1. B2 AuZn in Pm3̄m, (001) single crystal, transport along [100], fully diffuse surface scattering (p = 0): r2SCAN + a Boltzmann size-effect model (remark: not checked against measurements; its bulk resistivity comes from a calculation that missed its lab check; the phonons aren't converged; the lattice has imaginary phonons at 295 K in one or more functionals) square-wire resistivity at 295 K (5 nm wide) 28.5 μΩ cm, square-wire resistivity at 295 K (10 nm wide) 19.9 μΩ cm, square-wire resistivity at 295 K (20 nm wide) 15.2 μΩ cm
2. NiSi (nickel monosilicide) in Pnma, freestanding 1.17 nm thick membrane with (010) surface orientation, made, 7 atomic layers thick, top surface covered by an ordered oxygen overlayer at 3.5 atoms nm⁻², T = 300 K, current ∥ [001]: DFT (r2SCAN) (remark: not checked against measurements) ballistic conductance per width 5.15 G₀/nm, ballistic conductance per cross-sectional area 0.341 ×10¹⁵ S/m², ratio to the bulk's ballistic conductance per area 0.680, ratio to the bulk's conductivity (at the same constant relaxation time) 0.336, ratio to the clean film's ballistic conductance (along the same crystal direction) 0.765
3. wurtzite GaN containing 12.5 at.% boron relative to total cations, zero pressure, single Ga₄₂B₆N₄₈ SQS realization, uniform (no nucleation or domain walls) switching through the layered hexagonal structure: r2SCAN+rVV10 (remark: not checked against measurements) switching barrier 414.8 meV per formula unit, energy of the reversed state relative to the start, with the dopants left in place 1.1 meV per formula unit
4. bare TiN(100), reaction [C6H5S]* + Ru(EtCp)2 → EtCp* + [C6H5S]Ru(EtCp) (Ru(EtCp)2 = bis(ethylcyclopentadienyl)ruthenium) at a full inhibitor layer of benzenethiol (bound by PhSH → C6H5S* + ½ H2; 2.8 per nm²), less one molecule per cell,, 1.78 nm² cell: optB88-vdW//r2SCAN+rVV10 (remark: not checked against measurements; a lower path may exist; from a constrained structure, not a true saddle) transition-state energy (relative to the separated reactants) 1.93 eV
5. antifluorite dirhodium phosphide: optB88-vdW//rev-vdW-DF2 (remark: not checked against measurements) harmonic enthalpy of formation at 298 K (from solid Rh and black phosphorus) -0.684 eV/atom
6. gaseous AsOCl3, name: trichlorooxoarsenic: binary-encounter-Bethe (BEB) theory on Hartree-Fock orbitals with an ωB97M-V threshold (remark: not checked against measurements) electron-impact ionization rate coefficient (Maxwellian electrons, kT = 2 eV) 1.4e-16 m³/s, electron-impact ionization rate coefficient (Maxwellian electrons, kT = 3 eV) 1.5e-15 m³/s, electron-impact ionization rate coefficient (Maxwellian electrons, kT = 5 eV) 1.3e-14 m³/s, electron-impact ionization rate coefficient (Maxwellian electrons, kT = 10 eV) 7.7e-14 m³/s
7. amorphous Al2O3, reaction Al-O + NH3 → Al-NH2 + H-O of one molecule with one Al-O bond, at one 1.91 Å bond picked as typical, with the attacked Al bonded to 5 O, and the leaving O to 4 Al at angles of 91°, 92° and 156° to the bond: r2SCAN+rVV10 (remark: not checked against measurements; a learned potential made the glass; other bonds change too; the search is unsure in glasses with a metal; the starting state may be no true minimum) energy of the molecule beside the bond before it reacts (relative to the free gas and the empty glass) 0.70 eV
8. gas-phase electron-impact dissociative ionization e + SnCl(OH)₂ → SnCl(OH)⁺ + OH + 2e: r2SCAN-D4//ωB97X-D3(BJ) (remark: not checked against measurements) thermochemical threshold energy at 0 K 11.48 eV
9. AlSb (aluminium antimonide) in F4̄3m, germanium dopant on an aluminum site, charge state +1: DFT-PBEsol (remark: its small supercell probably lowers the symmetry) on-site force constant of Ge (softest direction) 8.7 eV/Å², on-site force constant of Ge (intermediate direction) 8.8 eV/Å², on-site force constant of Ge (stiffest direction) 8.8 eV/Å²
10. HfZrO₄ (hafnium zirconate) in Pc, fluorine dopant on an oxygen site complexed with a vacancy on the oxygen sublattice, polar orthorhombic phase, Hf and Zr in alternate (001) planes, charge +1, on the O site with 2 Hf at 2.12 to 2.24 Å and 2 Zr at 2.15 to 2.26 Å and the O site with 2 Hf at 2.04 to 2.13 Å and 1 Zr at 2.17 Å, atom: Hf with 5 O at 2.09 to 2.15 Å and 1 F at 2.15 Å, 2.0 Å from the defect: r2SCAN ΔSCF (remark: such values missed their lab check, which had only other elements; the frozen core may make Hf's shifts 10 to 20% too large) core-level Hf 4f binding-energy shift (relative to the perfect crystal) -0.09 eV, initial-state part of the Hf 4f shift (relative to the perfect crystal) 0.30 eV, final-state (screening) part of the Hf 4f shift (relative to the perfect crystal) -0.39 eV
11. [Fe(C₆H₅N₃)(H₂O)₅]3+ in water, octahedral, sextet, ligand bound by 1 ring N, protonated at ring N; ligand, in any protonation state: benzotriazole: ωB97M-V/SMD//B3LYP-D4 with no outer waters Wiberg bond order from Fe to the ligand's ring N 0.31, lowest Wiberg bond order from Fe to water 0.24, highest Wiberg bond order from Fe to water 0.26
12. V₂IrB₂ in Pnnm, structure optimized with r2SCAN, axes chosen so that b > a > c: DFT-PBEsol mean Fermi velocity 3.05 ×10⁵ m/s
13. isolated neutral Cr–Ga diatomic system, lowest state found, referenced to the free atoms: scalar-relativistic PBE0 (remark: not checked against measurements) interaction energy (0.25 Å apart) 7989.6 eV, interaction energy (0.3 Å apart) 5178.8 eV, interaction energy (0.35 Å apart) 3550.1 eV, interaction energy (0.4 Å apart) 2502.1 eV, interaction energy (0.45 Å apart) 1726.9 eV, interaction energy (0.5 Å apart) 1217.2 eV
14. non-crystalline In–Ga–Zn oxide with [In]:[Ga]:[Zn] = 5:1:6, O atom (neighbours Zn at 1.90 Å (which has 4 O), Zn at 1.96 Å (4 O), Zn at 1.98 Å (5 O), Zn at 2.03 Å (4 O)), pristine structure from quench run 2, 1 eV line broadening, absolute energy scale set by the measured peak of ZnO: r2SCAN with a full core hole (remark: not checked against measurements; a learned potential made the glass) peak cross-section of the O K-edge absorption (1st of 2 peaks) 1.14 Mb, peak cross-section of the O K-edge absorption (2nd of 2 peaks) 0.57 Mb
15. Si–N bond-breaking step in wet etching of silicon nitride by aqueous F⁻ (SiF-NH at one corner of a Si₄(NH)₆ cage cluster, H at the others), 1 M etchant, 3 more waters treated explicitly, associative channel: PBE0-D3(BJ)/SMD//B3LYP-D4 (remark: this method missed its lab check; in ωB97M-V/SMD it lies below a neighboring minimum, so is no barrier from that side) Gibbs energy of the third transition state relative to the separated reactants (Si-N breaks, 25 °C) 40.5 kJ/mol
16. gas-phase conversion of SiHCl₃ to SiHCl₂OCH₃ via protonolysis by CH₃OH with release of HCl: PBE0-D3(BJ)//ωB97X-D3(BJ) (remark: the same calculation in ωB97M-V missed its lab check on activation energies) activation enthalpy at 298 K (from separated reactants, singlet path) 43.8 kJ/mol
17. gas-phase electron-impact dissociative ionization e + LaCl₃(PH₃) → LaCl₂(PH₃)⁺ + Cl + 2e: PBE0-D3(BJ)//ωB97X-D3(BJ) (remark: not checked against measurements) thermochemical threshold energy at 0 K 10.71 eV
18. NiAl (nickel monoaluminide) in Pm3̄m, freestanding 1.21 nm thick membrane with (110) surface orientation, made, 6-atomic-layer slab, ordered N adsorption on the top side at a coverage of 8.6 × 10¹⁴ atoms/cm²: PBEsol on rescaled r2SCAN geometries (remark: not checked against measurements) adsorption energy per N atom (against ½ N2, negative if bound, without zero-point energy) 0.34 eV
19. surface decomposition of CH₃C(C)CH₂* to CH₃C(C)CH* + H* on the Al termination of Al₃Ti(110): RPBE//rev-vdW-DF2 activation barrier from the adsorbed reactant 1.33 eV
20. bare Mo(110) versus β-Si3N4(0001) with 6.0 OH and 6.0 NH per nm², initial uptake of MoO2Cl2 after the inhibitor (dimethylamino)trimethylsilane (100 Pa; a layer with a one-molecule gap in each cell wherever it stays), precursor at 10 Pa: transition-state theory on optB88-vdW//r2SCAN+rVV10 (no better than guessing on published processes) (remark: r2SCAN+rVV10 missed its lab check on sticking probabilities; first steps on ideal surfaces, not a film's selectivity; the slab has a lower form; this approach missed its lab check on selectivity; uptake on Mo(110) may be too high; uptake on hydroxylated Si3N4 may be too high) log10 of the uptake rate on Mo(110) over that on hydroxylated Si3N4 (250 °C) 3.1, log10 of the uptake rate on Mo(110) over that on hydroxylated Si3N4 (400 °C) 3.3, log10 of the uptake rate on Mo(110) over that on hydroxylated Si3N4 (550 °C) 3.4
21. InGaZnO₄ in a low-density amorphous state at 4.75 g/cm³, O atom (bonded to 1 In, 1 Ga and 1 Zn; 3.63 Å from the defect) at interstitial H (charge +1; as a hydroxyl; nearest metals Ga at 2.4 Å, Zn at 2.6 Å, Ga at 3.2 Å, In at 3.2 Å and Ga at 3.4 Å): DFT (r2SCAN) (remark: such values missed their lab check; a learned potential made the glass; includes a lasting rearrangement of the glass) quadrupole coupling C_Q of ¹⁷O -2.85 MHz, field-gradient asymmetry η 0.73
22. CsCl-type RuAl Σ3 (112)[11̄0] symmetric tilt boundary with P replacing Al, GB solute coverage = 2.29 atoms nm⁻²: DFT (r2SCAN) (remark: the solute's site lies off the boundary plane) shortest P-Ru distance 2.37 Å, shortest P-Al distance 2.75 Å, Bader charge of the P solute -0.39 e, expansion normal to the boundary, relative to the clean one -0.02 Å
23. coherent Cu film on TiN(111) whose next N plane is entirely O: r2SCAN+rVV10 biaxial misfit strain (positive if stretched) (against its own fcc (111)) 18.6 %
24. F-43m 3C-SiC with Sn impurities filling 3.7% of the C sites (N_Sn = 1.8×10²¹ cm⁻³), periodic neutral impurities, r2SCAN lattice of the undoped host, spin-orbit coupling neglected: DFT (r2SCAN) (remark: not checked against measurements) dopant scattering potential for electrons (rms matrix element times cell volume, between states 0.96 Å⁻¹ apart and 0.89 eV from the band edge) 100 eV Å³